Calculated properties

Compound  Symmetry  System  Theory  Bader charge of Y (one atom 3.4 Å from the defect's centre) [e]  Bader charge of O (one atom 3.4 Å from the defect's centre) [e]  Bader charge of O (one atom 3.6 Å from the defect's centre) [e]  Bader charge of O (one atom 3.7 Å from the defect's centre) [e]  Bader charge of O (one atom 3.9 Å from the defect's centre) [e]  Bader charge of Y (one atom 4.4 Å from the defect's centre) [e]
cubic Y2O3  Ia-3  Ge on Y's site next to Zr on Y's site, charge 0, on the Y site with 6 O at 2.28 Å and the Y site with 6 O at 2.25 to 2.33 Å  r2SCAN  2.20  -1.45  -1.42  -1.43  -1.45  2.20